amorphous porous organosilicate (SiCOH) with a 2:3 molar ratio of methyl groups to silicon (Si27C18O45H54 structural model), reaction Si-CH3 + HF → Si-F + CH4 of one molecule with one Si-CH3 bond, one typical bond, r = 1.84 Å, θ(Si–C–X) = 111°/111°/111°, nearest neighbors of attacked Si: 3 O and 1 C, of leaving C: 3 H and 1 Si by PBE0-D3(BJ) on r2SCAN+rVV10 geometries (remark: the glass is a bond-switching model) → calculated HOMO–LUMO gap at Γ of the initial molecule-free cell 7.82 eV, calculated Γ-point electronic gap of the cell in the initial state (molecule in place, not yet reacted) 7.90 eV, calculated zone-center band gap of the transition-state supercell 7.76 eV, calculated Γ-point electronic gap of the cell in the reaction's final state 7.83 eV
undoped tetragonal HfO2 (P42/nmc) with charge-uncompensated vacancies on 1.56% of O sites, sharing the in-plane lattice of the polar phase's (001) film at 0% biaxial strain, in the orientation where its own energy is lowest, Hf32O63 computational cell by r2SCAN+rVV10 (remark: this method missed its lab check; functionals disagree widely) → mean static dielectric constant at fixed strain 84.0, static κ normal to the film at fixed strain, in-plane fourfold axis 120.4, smallest principal component of the clamped static dielectric tensor 16.7, intermediate principal static dielectric constant (strain-clamped) 114.8, maximum principal static dielectric constant, strain-clamped 120.5
BaCu4As2 (space group R-3m), r2SCAN structure by r2SCAN → mean Fermi velocity vF 5.66 ×10⁵ m/s
an isolated pair of neutral H and Ge atoms, lowest electronic state found, relative to the separate atoms by scalar-relativistic LDA (remark: not checked against measurements) → interaction potential at an internuclear distance of 0.05 Å 6269.0 eV, interaction potential at an internuclear distance of 0.07 Å 3936.7 eV, interaction potential at an internuclear distance of 0.1 Å 2314.4 eV, interaction potential at an internuclear distance of 0.125 Å 1620.9 eV, interaction potential at an internuclear distance of 0.15 Å 1186.9 eV, interaction potential at an internuclear distance of 0.2 Å 685.4 eV
gaseous c-C4F6⁻, doublet, anion of: hexafluorocyclobutene by ωB97X-D3(BJ) → least positive Hirshfeld spin population of any carbon atom 0.04, highest C Hirshfeld spin population 0.38
amorphous In-Ga-Zn oxide (In:Ga:Zn = 2:1:2), Ga atom (bonded to 5 O; 3.36 Å from the defect) at an O vacancy holding one H (charge +1; as H on metal; the missing O was bonded to 2 In and 2 Zn; nearest metals Zn at 1.8 Å, Zn at 1.9 Å, In at 2.2 Å, In at 2.6 Å and Ga at 3.4 Å) by HSE06 on r2SCAN geometries (remark: such values missed their lab check; a learned potential made the glass) → ⁷¹Ga quadrupolar coupling constant C_Q -13.4 MHz
a-Ta2O5 slab with 4.7 surface OH per nm², reaction HfCl4 → HfCl3* + Cl*, simulation cell cross-section 1.27 nm² by r2SCAN+rVV10 (remark: an unconfirmed saddle; one patch of a glass that a learned potential made; the slab has a lower form) → partial charge of the reacting Ta atom at the transition state from Bader analysis 2.97 e, partial charge of the reacting O atom at the transition state from Bader analysis -1.29 e, partial charge of the reacting Hf atom at the transition state from Bader analysis 2.58 e, partial charge of the reacting Cl atom at the transition state from Bader analysis -0.66 e
S solute at the Σ3 (112)[1-10] STGB in fcc Ir, solute coverage of one atom per 0.72 nm² by r2SCAN (remark: not checked against measurements) → E(solute at its most stable site on either fracture surface) − E(solute on a substitutional site in bulk Ir) -5.10 eV
dissociative electron attachment to gas-phase SiH2(OH) forming OH⁻ and SiH2 by PBE0-D3(BJ)//ωB97X-D3(BJ) (remark: not checked against measurements) → 0 K thermochemical limit for the reaction 2.74 eV
single Ru adatom on clean RuAl(110) by rev-vdW-DF2 (remark: the same calculation in r2SCAN+rVV10 missed its lab check on metal adatoms; functionals disagree on its spin) → atomic adsorption energy with respect to the isolated atom (negative means binding) -5.593 eV
one Mn atom on free-standing monolayer 1H-WS2 with a vacancy of one W and three of its S neighbours (cut from the upper face), where it lands from below by r2SCAN+rVV10 → atoms-in-molecules (AIM) charge on Mn 0.84 e, Hirshfeld spin population of Mn, N↑ − N↓ 3.16 Bohr magnetons, M_tot 1 Bohr magnetons, minimum Mn–S distance 2.27 Å, minimum Mn–W distance 3.05 Å
monoclinic Ga2O3, substitutional Ge on the Ga site neighboring the Ga vacancy, charge 0, spin 1, on the Ga site with 4 O at a mean 1.84 Å and the Ga site with 4 O at a mean 1.84 Å, about C2h symmetry, nucleus: O with 2 Ga at 1.98 Å, with the most spin, mean of 2 alike by HSE06 → ¹⁷O principal hyperfine coupling constant (smallest in magnitude) 44.0 MHz, principal component of A(¹⁷O) with the second-largest magnitude 45.2 MHz, ¹⁷O principal hyperfine coupling constant (largest in magnitude) -159 MHz, A_iso^core(¹⁷O) 58.1 MHz
slab model of the monoclinic ZrO2 (001) surface (P21/c, free-standing, 4 cation layers), zero adsorbate coverage by HSE06 on r2SCAN+rVV10 geometries (remark: not checked against measurements; the k-mesh can miss a band edge) → mean ionization potential (IP) of the top and bottom surfaces 8.05 eV, mean electron affinity of the two faces 3.00 eV, calculated bandgap energy (counting any surface states) 5.0 eV
amorphous indium zinc oxide with an atomic In:Zn ratio of 1:3, Zn atom (neighbours O at 1.90, 1.99 and 2.05 Å; nearest metal Zn at 2.66 Å; 2.17 Å from the defect) with the most spin in its sphere at an O vacancy (charge +1; the missing O was bonded to 1 In and 3 Zn; nearest metals Zn at 2.0 Å, Zn at 2.2 Å, In at 2.4 Å, Zn at 2.8 Å and Zn at 3.4 Å) by LAK on r2SCAN geometries (remark: not checked against measurements; a learned potential made the glass; it may ionize in a larger cell; the isotropic part lacks core polarization; this form is never the stable one in HSE06) → contact hyperfine coupling to the Zn-67 nucleus 322 MHz, ⁶⁷Zn hyperfine tensor eigenvalue closest to zero 312 MHz, ⁶⁷Zn hyperfine coupling Ayy (intermediate-magnitude principal value) 312 MHz, principal value of A(⁶⁷Zn) with the largest magnitude 341 MHz
isolated system of one neutral zinc atom and one neutral silver atom, most stable electronic state found within the spin-unrestricted approach by scalar-relativistic r2SCAN → ⟨S^2⟩ at 1.3 Å separation 0.76, ⟨S^2⟩ at 1.4 Å separation 0.76, ⟨S^2⟩ at 1.5 Å separation 0.76, ⟨S^2⟩ at 1.6 Å separation 0.76, ⟨S^2⟩ at 1.8 Å separation 0.76, ⟨S^2⟩ at 2 Å separation 0.77
ScF3(100), fivefold site, reaction Sc* + 3 F* + 3 SiI4(g) → Sc vacancy + ScI3(g) + 3 SiFI3(g) at a top Sc atom (originally bonded to 5 F), 1.62 nm^2 surface supercell by HSE06-D3(BJ)//r2SCAN+rVV10 (remark: r2SCAN+rVV10 missed its lab check on which materials etch; the vacancy's form may be peculiar to r2SCAN+rVV10) → overall reaction energy per atom removed 5.06 eV